Ge(111) with a monolayer of H (one on each outermost Ge atom), etch step (*Ge)GeH3 + HCl(g) → *GeH + GeH3Cl(g) (HCl breaking the last Ge-Ge back bond), lateral cell size: 1.25 nm²; transition-state theory on HSE06-D3(BJ)//r²SCAN+rVV10 (remark: r2SCAN+rVV10 missed its lab check on barriers); log₁₀ of the barrier-crossing rate (s⁻¹ per free site) from the gas phase at 25 °C and 1 Torr -22.0; log₁₀ of the barrier-crossing rate (s⁻¹ per free site) from the gas phase at 250 °C and 1 Torr -11.6; log₁₀ of the barrier-crossing rate (s⁻¹ per free site) from the gas phase at 600 °C and 1 Torr -5.9; log₁₀[k(25 °C)/s⁻¹] for reaction from the adsorbed complex -16.8; log₁₀[k(250 °C)/s⁻¹] for reaction from the adsorbed complex -5.5
Si(100)-(2×1), with one Cl on each dimer atom, etch step (*Si)2SiCl2 + Br(g) → (*Si)SiBrCl2 + *Si• (Br• breaking the Si-Si back bond; once the site has reacted with 1 Cl2), 1.18 nm² cell; transition-state theory on HSE06-D3(BJ)//r²SCAN+rVV10 with a CCSD(T) cluster correction (remark: this method missed its lab check on barriers; includes the strain of a crowded layer; semilocal DFT tends to lower or remove radicals' barriers; the path was followed in a higher electronic state; without the halogen atom's spin-orbit coupling); log10 r (r in s⁻¹ per free site) from the gas phase at 1 Torr, 25 °C 1.8; log10 r (r in s⁻¹ per free site) from the gas phase at 1 Torr, 250 °C 2.6; log10 r (r in s⁻¹ per free site) from the gas phase at 1 Torr, 600 °C 3.1
α-cristobalite SiO2(101) with 4.9 Q3 silanols (single Si-OH) per nm², reaction O-Co(MeCp)* + H2O → O-Co(OH)* + MeCpH (co-reactant's ligand exchange; following O-H* + Co(MeCp)2 → O-Co(MeCp)* + MeCpH; the grafted Co is bonded to one O and one OH of the surface), 1.63 nm² simulation cell; transition-state theory on rev-vdW-DF2//r²SCAN+rVV10 (remark: r2SCAN+rVV10 missed its lab check on barriers; a higher saddle may lie on the way; a spin crossing wasn't calculated; the products lie above the transition state; the reference surface relaxed to a lower form); log10 r (r in s⁻¹ per free site), from the gas phase at 1 Torr and 300 °C -1.0; log10 r (r in s⁻¹ per free site), from the gas phase at 1 Torr and 400 °C -0.6; lg(k/s⁻¹), adsorbed state → TS, at 100 °C -6.8; lg(k/s⁻¹), adsorbed state → TS, at 200 °C -2.6; lg(k/s⁻¹), adsorbed state → TS, at 300 °C 0.1; lg(k/s⁻¹), adsorbed state → TS, at 400 °C 2.0